Simulation summary

Compound; Space group; System; Theory; Remark; Binding-energy shift of the Ga 2p photoemission peak from its position in the defect-free material [eV]
InGaZnO4; #10; O vacancy (V_O), Ga and Zn ordered in rows, charge +2, on the O site with 1 Ga at 1.94 Å and 3 In at 2.21 to 2.23 Å, atom: Ga with 4 O at 1.83 to 1.89 Å, 5.1 Å from the defect; PBEsol ΔSCF on r²SCAN geometries; such values missed their lab check, which had only other elements; 0.84